Simulation summary

Compound & Space group & System & Theory & Remark & Surface energy [J/m^2] \\
\hline
MnBSi(010) surface & P2₁/m & 7.1 Å film & DFT (r2SCAN) & doubtful & 2.2 \\